The reaction O-H* + InMe3 → O-InMe2* + CH4 (InMe3 = trimethylindium) at a full inhibitor layer of (dimethylamino)trimethylsilane (bound by SiMe3(NMe2) + H* → SiC3H9* + C2H7N; 2.8 per nm²), less one molecule per cell, on amorphous SiO2 with 4.1 OH/nm² (1.45 nm² periodic slab model) was studied in rev-vdW-DF2//r²SCAN+rVV10 (remark: not checked against measurements; one patch of a glass that a learned potential made; the slab has a lower form), where its transition-state energy referenced to the reactants at infinite separation equals 0.19 eV, its Ea from the adsorbed state equals 0.73 eV, its ΔE‡ shift of the TS level by the inhibitor (inhibited − uninhibited, best site on each) equals 0.69 eV, its adsorbed-product state energy with respect to the isolated reactants equals -1.51 eV and its reaction energy including product desorption, relative to the separated reactants equals -1.32 eV.
Within rev-vdW-DF2//r²SCAN+rVV10, the reaction Mo(CO)6 → Mo(CO)5* + CO* at a full inhibitor layer of butanal (bound by butanal → C4H7O* + ½ H2; 4.0 per nm²) on pristine W(110) (1.48 nm² periodic slab model) (remark: not checked against measurements; from a constrained structure, not a true saddle; the inhibitors move aside, over an unknown barrier) is found to have a transition-state energy referenced to the reactants at infinite separation of 1.12 eV, an Ea from the adsorbed state of 1.38 eV and a ΔE‡ shift of the TS level by the inhibitor (inhibited − uninhibited, best site on each) of 5.96 eV.
The reaction O-H* + MoCl5 → O-MoCl4* + HCl at a full inhibitor layer of aniline (bound by aniline + OH* → C6H6N* + H2O; 4.5 per nm²) on amorphous Al2O3 with 7.2 OH/nm² (1.11 nm² periodic slab model) was studied in r²SCAN+rVV10 (remark: not checked against measurements; from a constrained structure, not a true saddle; one patch of a glass that a learned potential made; the slab has a lower form), where its transition-state energy referenced to the reactants at infinite separation equals 3.30 eV, its Ea from the adsorbed state equals 3.95 eV and its ΔE‡ shift of the TS level by the inhibitor (inhibited − uninhibited, best site on each) equals 4.62 eV.
The reaction [I]* + HfCl4 → Cl* + [I]HfCl3* at a full inhibitor layer of iodoethane (bound by EtI → C2H5* + I*; 1.7 per nm²), less one molecule per cell, on amorphous HfO2 with 6.7 OH/nm² (1.19 nm² periodic slab model) was studied in rev-vdW-DF2//r²SCAN+rVV10 (remark: not checked against measurements; one patch of a glass that a learned potential made), where its transition-state energy referenced to the reactants at infinite separation equals -0.19 eV, its Ea from the adsorbed state equals 1.87 eV and its reaction energy including product desorption, relative to the separated reactants equals 0.16 eV.
The reaction [C5HF6O2]* + Ru(EtCp)2 → EtCp* + [C5HF6O2]Ru(EtCp) (Ru(EtCp)2 = bis(ethylcyclopentadienyl)ruthenium) at a full inhibitor layer of hexafluoroacetylacetone (enol) (bound by Hhfac + NH2* → C5HO2F6* + NH3; 1.7 per nm²) on amorphous Si3N4 with 4.3 NH2 and 4.3 NH per nm² (1.16 nm² cell) was studied in rev-vdW-DF2//r²SCAN+rVV10 (remark: not checked against measurements; from a constrained structure, not a true saddle; its edge-sharing tetrahedra may be unusually reactive; one patch of a glass that a learned potential made; the slab has a lower form), where its transition-state energy referenced to the reactants at infinite separation equals 4.54 eV and its Ea from the adsorbed state equals 5.11 eV.
The reaction [C2H3O2]* + HfCp(OMe)3 → OMe* + [C2H3O2]Hf(C5H5)(OMe)2* (HfCp(OMe)3 = (cyclopentadienyl)trimethoxohafnium) at a full inhibitor layer of acetic acid (bound by AcOH → C2H3O2* + ½ H2; 7.6 per nm²), less one molecule per cell, on bare Ru(0001) (1.57 nm² cell) was studied in optB88-vdW//r²SCAN+rVV10 (remark: not checked against measurements; from a constrained structure, not a true saddle), where its transition-state energy referenced to the reactants at infinite separation equals 0.11 eV and its Ea from the adsorbed state equals 1.07 eV.
Within rev-vdW-DF2//r²SCAN+rVV10, the reaction RuO4 → RuO3* + O* at a full inhibitor layer of butanethiol (bound by BuSH → C4H9S* + ½ H2; 5.6 per nm²) on pristine TiN(100) (1.78 nm² periodic slab model) (remark: not checked against measurements; a surface atom is drawn up, over an unknown barrier; from a constrained structure, not a true saddle; other bonds change too; the inhibitors move aside, over an unknown barrier; the reference layer relaxed to a lower form; the top may be a constrained point on the way into the layer) is found to have a transition-state energy referenced to the reactants at infinite separation of 1.06 eV and a ΔE‡ shift of the TS level by the inhibitor (inhibited − uninhibited, best site on each) of 6.67 eV.
Within rev-vdW-DF2 on r²SCAN+rVV10 geometries, the reaction Si-H + H2O → Si-OH + H2 of one molecule with one Si-H bond in hydrogenated amorphous silicon, with 10% H (modelled as H12Si108) (at one 1.5 Å bond picked as typical, with the attacked Si bonded to 2 H and 2 Si, and the leaving H to 1 Si) (remark: barely checked against measurements; a learned potential made the glass; some cells of the glass have a lower form; probably about 0.2 eV too low, to judge by coupled cluster on molecules) is found to have a transition state energy ETS (referenced to the free gas and pristine glass) of 1.32 eV.
The reaction [C6H13S]* + Ru(EtCp)2 → EtCp* + [C6H13S]Ru(EtCp) (Ru(EtCp)2 = bis(ethylcyclopentadienyl)ruthenium) at a full inhibitor layer of hexanethiol (bound by HexSH → C6H13S* + ½ H2; 6.1 per nm²) on pristine Cu(111) (1.48 nm² periodic slab model) was studied in r²SCAN+rVV10 (remark: not checked against measurements; a structure isn't fully relaxed; an inhibitor lifts off the surface, over an unknown barrier; from a constrained structure, not a true saddle; its electronic state is in doubt), where its transition-state energy referenced to the reactants at infinite separation equals 6.68 eV and its Ea from the adsorbed state equals 7.14 eV.